Calculated properties

| formula | space group | method | result |
|---|---|---|---|
| C₂₂H₁₂MnO₈ | P1̄ | r2SCAN+rVV10 | H–O nearest-neighbor distance 1.01 Å; H–C nearest-neighbor distance 1.08 Å; C–O nearest-neighbor distance 1.24 Å; C–C nearest-neighbor distance 1.38 Å; Mn–O nearest-neighbor distance 2.15 Å |
| C₂₄H₃₂Cl₂N₈O₂Pt | P1̄ | r2SCAN+rVV10 | N–H nearest-neighbor distance 1.01 Å; H–C nearest-neighbor distance 1.08 Å; N–C nearest-neighbor distance 1.28 Å; C–O nearest-neighbor distance 1.34 Å; C–C nearest-neighbor distance 1.39 Å; N–Pt nearest-neighbor distance 2.01 Å |
| C21H14BrNO | P-1 | r2SCAN+rVV10 | C–H nearest-neighbor distance 1.08 Å; C–N nearest-neighbor distance 1.17 Å; C–O nearest-neighbor distance 1.35 Å; C–C nearest-neighbor distance 1.36 Å; C–Br nearest-neighbor distance 1.90 Å |
| La₂Zn₁₅Ga₂ intermetallic | R3̄m | DFT (r2SCAN) | Ga–Ga nearest-neighbor distance 2.56 Å; Zn–Zn nearest-neighbor distance 2.57 Å; La–Ga nearest-neighbor distance 3.10 Å |
| Mg2MnAl3S8 | R-3m | DFT (r2SCAN) | Al–S nearest-neighbor distance 2.42 Å; Mg–S nearest-neighbor distance 2.42 Å; Mn–S nearest-neighbor distance 2.47 Å |
| Y₈As₃Se₄ | C2/m | r2SCAN+rVV10 | Y–As nearest-neighbor distance 2.82 Å; Y–Se nearest-neighbor distance 2.86 Å |
| Sn₂SbTe₄ | Cmmm | r2SCAN+rVV10 | Sn–Te nearest-neighbor distance 3.03 Å; Sb–Te nearest-neighbor distance 3.09 Å |
| strontium tin selenide SrSnSe₂ | P4/mmm | r2SCAN+rVV10 | Sn–Se nearest-neighbor distance 3.06 Å; Sr–Se nearest-neighbor distance 3.06 Å |
| yttrium zinc telluride Y₇Zn₂Te₂ | Imm2 | DFT (r2SCAN) | Y–Zn nearest-neighbor distance 2.93 Å; Y–Te nearest-neighbor distance 3.12 Å |
| sodium beryllium gallium chloride NaBe₂GaCl₆ | C2/c | DFT (r2SCAN) | Be–Cl nearest-neighbor distance 1.98 Å; Na–Cl nearest-neighbor distance 2.73 Å; Ga–Cl nearest-neighbor distance 2.93 Å |
| ScMgSn₃ intermetallic | Pbcm | DFT (r2SCAN) | Sn–Sn nearest-neighbor distance 2.98 Å; Mg–Sn nearest-neighbor distance 3.00 Å; Sc–Sn nearest-neighbor distance 3.03 Å |
| Y₂Al₃ intermetallic | Cmce | DFT (r2SCAN) | Al–Al nearest-neighbor distance 2.63 Å; Y–Al nearest-neighbor distance 3.10 Å |
| InSn4Te5 | Immm | r2SCAN+rVV10 | In–Te nearest-neighbor distance 3.14 Å; Sn–Te nearest-neighbor distance 3.14 Å |
| Lu₅Si₃C | P6₃/mcm | DFT (r2SCAN) | Lu–C nearest-neighbor distance 2.39 Å; Lu–Si nearest-neighbor distance 2.91 Å |
| NiCu₆Zn intermetallic | P4/mmm | DFT (r2SCAN) | Cu–Cu nearest-neighbor distance 2.50 Å; Ni–Cu nearest-neighbor distance 2.51 Å; Cu–Zn nearest-neighbor distance 2.54 Å |
| LiAcCrH6 | P-6m2 | DFT (r2SCAN) | Cr–H nearest-neighbor distance 1.72 Å; Li–H nearest-neighbor distance 1.85 Å; Ac–H nearest-neighbor distance 2.65 Å |